GGA-PBEsol gives a neutral magnesium vacancy (V_Mg) in Li11Mg in P-6m2 (cell size N_atoms = 48) a DOS within ~0.4 eV of E_F of 0.463 states/eV per atom.

r2SCAN+SOC predicts that a neutral C vacancy in WTiCAl in R3m (28-atom cell) has a DOS within ~0.4 eV of E_F of 0.596 states/eV per atom.

GGA-PBEsol gives TaSi4C5 in P3m1 (remark: doubtful: the average over energy may be far from the value at the Fermi level itself, and can even change the other way) a DOS within ~0.4 eV of E_F of 0.186 states/eV per atom.

r2SCAN+D3(BJ) gives ThRh3 in Pm-3m a DOS within ~0.4 eV of E_F of 0.873 states/eV per atom.

TPSS gives a substitutional copper impurity at the gold site (Cu_Au) in CoAuSi2 in Pmn21 (doped with 25% copper) (remark: doubtful: the average over energy may be far from the value at the Fermi level itself, and can even change the other way) a DOS within ~0.4 eV of E_F of 0.315 states/eV per atom.

AM05 predicts that a substitutional manganese impurity at the iron site (Mn_Fe) (next to 4 Co, 4 Ni and 4 Pt) in Fe2Co3PtNi2 in Pmmm (doped with 25% manganese) has a DOS within ~0.4 eV of E_F of 1.008 states/eV per atom, a near-E_F spin polarization of -31.30 %, a cell spin magnetic moment of 23.85 Bohr magnetons and a highest spin moment of any atom of 3.093 Bohr magnetons.

r2SCAN+D3(BJ) predicts that a substitutional hafnium impurity at the zirconium site (Hf_Zr) in ZrMoS4 in R3m (substituted fraction x = 1/4) (remark: doubtful) has a DOS within ~0.4 eV of E_F of 0.155 states/eV per atom.

GGA-PBE predicts that MoSiC2 in P3m1 has a DOS within ~0.4 eV of E_F of 0.414 states/eV per atom.

vdW-DF-cx predicts that CoNi3H4 in Pm-3m has a DOS within ~0.4 eV of E_F of 0.844 states/eV per atom, a near-E_F spin polarization of -22.35 % and a highest spin moment of any atom of 0.485 Bohr magnetons.

LDA predicts that a neutral nitrogen vacancy (V_N) (next to 4 Ga) in InGa3N2As2 in Amm2 (cell size N_atoms = 32) (remark: doubtful: the average over energy may be far from the value at the Fermi level itself, and can even change the other way) has a DOS within ~0.4 eV of E_F of 0.193 states/eV per atom.

GGA-PBEsol predicts that neutral antisite titanium on the cobalt sublattice (Ti_Co) (6-fold site) in Ti4Co7Ge6 in Im-3m (cell size N_atoms = 34) has a DOS within ~0.4 eV of E_F of 0.632 states/eV per atom.

LDA predicts that NiAs-type TiAs has a DOS within ~0.4 eV of E_F of 0.746 states/eV per atom.

LDA predicts that a neutral aluminum self-interstitial (Al_i) in dhcp Al (cell size N_atoms = 36) has a DOS within ~0.4 eV of E_F of 0.389 states/eV per atom.

GGA-PBEsol gives a substitutional silicon impurity at the antimony site (Si_Sb) in SbAs4 in C2/m (substituted fraction x = 1/6) a DOS within ~0.4 eV of E_F of 0.173 states/eV per atom.

GGA-PBEsol gives Cd2SSe in R-3m a DOS within ~0.4 eV of E_F of 0.125 states/eV per atom.

r2SCAN+rVV10 predicts that P substituting for O (site 2 of 2) in Fe2TeO6 in P42/mnm (8.33% P) has a DOS within ~0.4 eV of E_F of 0.195 states/eV per atom, a near-E_F spin polarization of -74.71 %, a cell spin magnetic moment of 11.18 Bohr magnetons and a highest spin moment of any atom of 4.071 Bohr magnetons.